formula; space group; system; theory; remark; result
α-cristobalite SiO2(101) with 4.9 single silanols per nm²; -; "N atom (in a molecule with no bond to the surface; bonded to 2 C and Hf; one of 4 alike) of intact adsorbed Hf(NEtMe)4, coverage 0.61 per nm²"; PBEsol ΔSCF on r²SCAN+rVV10 geometries; "not checked against measurements; at best metastable, as a reacted form is lower"; XPS chemical shift of N 1s referenced to N bonded to 2 C and one Hf in TEMAHf vapor 0.18 eV
a single Sn adatom at a B step (with a triangular microfacet) of Ti(0001); -; -; RPBE; the adatom is metastable, as it's lower once it enters or rearranges the surface; E_step − E_terrace (adatom at the lower step edge) -0.527 eV
TiAlN2; I41/amd; Cd on Al's site, an ordered alloy; RPBE on r²SCAN geometries; not checked against measurements; defect formation energy of dissolved Cd, chemical potentials fixed by bulk Cd and bulk Al 4.58 eV
the aqueous oxidation of the Si-Si bond of SiF3-Si(OH)3 (a cluster model of silicon) by peracetic acid; -; 3 further explicit waters, etchant at 1 mol/L, multistep oxidation; LC-ωPBE-D3(BJ)/SMD//B3LYP-D4; this method missed its lab check; "free energy of activation ΔG_act (25 °C, max. rise from reactants or any prior minimum) 53.8 kJ/mol; log₁₀(k_TST/s⁻¹) per bond (25 °C, [etchant] = 1 M) 3.4"
C3≡Si• dangling bond near the Al2O3/4H-SiC(0001) interface; -; 0.9 Å into the 4H-SiC from interface 1, the Si face, (0001), of 4H-SiC against Al2O3, total charge -1, reaction: among the atoms of Si-H + H in a bond of the channel, a step that breaks C-H, Si-H, O-Al and Al-O and forms Si-C, Si-H, O-Al, Al-O, Al-H, Al-O, O-Al and Al-H; r²SCAN; "one path at one site in one model; not checked against measurements"; reaction energy -2.51 eV
TaN; P-6m2; tin interstitial migration; r²SCAN; "not checked against measurements; a lower path may be missing"; "migration barrier within the (001) plane 4.48 eV; upper bound on the barrier to 3D long-range migration, Em 4.99 eV; solution energy at the highest saddle point, relative to bulk Sn 19.54 eV; Em for the direct interstitial mechanism, solute never residing on a host site 2.82 eV"
the reaction Ni(CH2CHCH2)2* + H* → Ni(CH2CHCH2)* + CH3CHCH2* on Ni/Si-terminated NiSi(111) precovered with 2.6 H per nm²; -; 1.16 nm² cell; rev-vdW-DF2; "this method missed its lab check on clean surfaces' barriers; the layer rearranges into a higher form than its reference, and a lower one may exist"; "barrier height from the separately adsorbed reactants 0.62 eV; change in transition-state energy from the clean surface, with both energies relative to the gas 0.40 eV"
the aqueous cleavage of the Ti-N bond of Ti(OH)3-NH2 (a cluster model of the oxidised surface of a nitride of Ti) by H3PO4; -; 3 further explicit waters, etchant at 1 mol/L, a path on which the metal first binds the new group; LC-ωPBE-D3(BJ)/SMD//B3LYP-D4; "this method missed its lab check; includes the metal's uptake of water; the metal may hold too few waters"; "Gibbs energy change ΔG for forming the prereaction complex from the separated reactants at 25 °C -33.1 kJ/mol; Gibbs free energy of the intermediate (bond intact, new non-water ligand on the metal) relative to the separated reactants at 25 °C -55.4 kJ/mol; Gibbs free energy of TS2 (Ti–N bond cleavage with H transfer) relative to the separated reactants at 25 °C -8.2 kJ/mol; ΔG of the product complex vs. separated reactants (25 °C) -62.1 kJ/mol"
surface reaction Al(CH3CH(CH2)CH3)2(Me-amd)(ads) → Al(CH3CH(CH2)CH3)(Me-amd)(ads) + CH3CH(CH2)CH3(ads) on Al/Ru-terminated RuAl(110); -; Me-amd: N,N'-dimethylacetamidinate; r²SCAN+rVV10//rev-vdW-DF2; "the same calculation in rev-vdW-DF2 missed its lab check; the slab's lower magnetic state isn't used"; "activation energy from the adsorbed reactant 0.53 eV; ETS − E(gas-phase reactant) -2.58 eV"
reaction MoO2(acac)2* → MoO(acac)2* + O* on Mo(321) precovered with 5.4 CH3 per nm²; -; 1.67 nm² cell, acac: acetylacetonate; rev-vdW-DF2; "this method missed its lab check on clean surfaces' barriers; the layer rearranges into a higher form than its reference, and a lower one may exist; the barrier may be far too high, as the path may not begin at the reactant's lowest pose; the search may have missed a lower arrangement of the layer"; activation energy from the adsorbed reactant 1.57 eV
cubic Y2O3; Ia-3; bismuth on the yttrium site, at the Y site with 6 O neighbors (average distance 2.28 Å), spin moment 0 μB in the -2 charge state and 1 μB in the -3 charge state, with the -3 charge state in a metastable structure; r²SCAN; "one charge is never the lowest (negative U); one charge would lose its carrier to a band; from an extrapolated curve; such barriers missed their lab check, and real ones can be far lower"; electron capture barrier from Marcus theory (initial charge state -2) 0.46 eV
MgZnSe2; P-4m2; Au on Zn's site, an ordered alloy; HSE; -; "highest stable charge state 1 e; minimum stable charge q_min -1 e"
ordered AlSb0.5As0.5; P-4m2; bromine on the antimony site, atomically ordered alloy, each species in equilibrium with its pure elemental phase; rev-vdW-DF2 with HSE06 band edges; not checked against measurements; "E_form (EF at midgap) 0.41 eV; ground-state defect charge for EF − EV = Eg/2 2 e"
SiH3N(CH3)2* → SiH2N(CH3)2* + H* on Ru/Si-terminated CsCl-type RuSi(110) with 14.4 Si/nm² preadsorbed; -; in-plane cell area 0.97 nm²; harmonic transition-state theory on rev-vdW-DF2; "this method missed its lab check on clean surfaces' barriers; the surface itself rearranges; may be too fast, as any rise to the separated fragments isn't counted"; "log10 of the forward rate constant in s⁻¹ at 200 °C 4.9; log10 of the forward rate constant in s⁻¹ at 300 °C 6.3; log10 of the forward rate constant in s⁻¹ at 400 °C 7.3; base-10 logarithm of the reactive sticking coefficient at 300 °C -5.8"
the aqueous cleavage of the Ge-Si bond of GeH3-SiH3 (a cluster model of SiGe) by NH2O⁻; -; 3 further explicit waters, etchant at 1 mol/L, direct path with no adduct; LC-ωPBE-D3(BJ)/SMD//B3LYP-D4; this method missed its lab check; "Gibbs energy change ΔG for forming the prereaction complex from the separated reactants at 25 °C 28.4 kJ/mol; G_rel of the intermediate after bond scission and attachment of a new group to the center (25 °C, reference: separated reactants) 116.6 kJ/mol; ΔG of TS2 vs. separated reactants (H transfer, 25 °C) 129.7 kJ/mol; ΔG of the product complex vs. separated reactants (25 °C) 30.2 kJ/mol"
interstitial H close to the a-SiO2/(010)-oriented β-Ga2O3 interface; -; 0.0 Å into the β-Ga2O3 from interface 2, bonded to 1 O at charge +1, bonded to 1 Ga at charge -1; HSE; "one site in one model; the H stays a proton, with its electrons on the stack's own atoms; this method missed its lab check"; U_eff (q = 0) -0.17 eV
GaAs; F-43m; Ni on Ga's site at the As core of the Frank partial of vacancy type, Burgers vector 1/3⟨111⟩, line along ⟨110⟩, fault plane (111), lowest core structure found, one defect per 16.0 Å of line; r²SCAN; -; "d_min(Ni–X) in bulk, X = any neighboring atom, charge state -1 2.35 angstrom; q_Löwdin(Ni), bulk, defect charge -1 0.81 e; Hirshfeld μ(Ni), bulk site, charge state -1 1.25 Bohr magnetons"
zincblende BN; -; beryllium on the boron site complexed with beryllium on the boron site, most favourable atomic arrangement for each defect charge; HSE; "the pair may not be bound; not checked against measurements"; "min eig(Pij), elastic dipole tensor, q = -2, EF − E_VBM = 0 (positive for expansion) 13.4 eV; middle principal elastic dipole moment at charge -2, Fermi level at VBM (sign convention: positive expands the crystal) 14.8 eV; highest principal component of the elastic dipole tensor, P_max (charge state -2, Fermi level at the valence band maximum, positive for expansion of the host) 15.7 eV"
gas–solid reaction 5 Mo(CO)6(g) + 3 SiCl4(g) + 6 H2(g) → Mo5Si3(s) + 30 CO(g) + 12 HCl(g); -; -; ωB97M(2) with measured sublimation enthalpies and rev-vdW-DF2's formation energy of the solid; the same calculation in ωB97M-V missed its lab check; ΔrH(298 K) 21.00 eV
ZrO2:Tb (Pca2₁, 18.8% cation-site substitution, 4.69% of O sites vacant for charge balance); -; cell and ions relaxed to zero stress, single Zr26Tb6O61 SQS cell; r²SCAN; "not checked against measurements; the polar phase is strongly distorted; a more distorted form of the stress-free polar phase is lower"; "BH 189 GPa; VRH shear modulus 79 GPa"
amorphous Ga-Zn oxide (Ga:Zn = 1:2); -; "Zn atom (bonded to 4 O; 2.20 Å from the defect) at an O vacancy (charge +2; the missing O was bonded to 4 Zn; nearest metals Zn at 2.2 Å, Zn at 2.6 Å, Zn at 2.8 Å, Ga at 3.1 Å and Zn at 3.3 Å)"; LAK on r²SCAN geometries; "such values missed their lab check; a learned potential made the glass; includes a lasting rearrangement of the glass"; electric quadrupole interaction constant C_Q(⁶⁷Zn) -21.4 MHz
PdSi; Pnma; carbon at an interstitial site complexed with a silicon-site vacancy; r²SCAN; "another form may be the real one; only metastable, as the same atoms are lower as a pair"; "point-defect relaxation volume from a 192-site supercell calculation 5.0 Å³; separation between the defect atom and its nearest Si neighbour 1.78 angstrom; C–vacancy-centre distance 1.93 angstrom; Bader charge of the C defect atom -1.89 e"
β-Si3N4(0001) terminated with 6.0 OH and 6.0 NH per nm², at an adsorbed HF coverage of 0.7 per nm²; -; surface area of 1.50 nm² per cell; r²SCAN+rVV10; "from a provisional projection; the starting surface has a lower form"; "ICOHP_avg,before of retained Si–N back bonds for surface Si that ends up bonded to 1 added F -8.18 eV; back-bond strength as mean ICOHP after modification, intact Si–N bonds of surface Si bonded to 1 added F -8.38 eV"
single Au adatom on 1.5%-biaxially-tensile-strained monolayer WS2; -; -; rev-vdW-DF2; the same calculation in r2SCAN+rVV10 missed its lab check on metal adatoms; energy change on adsorbing an isolated atom on the surface (negative if bound) -0.831 eV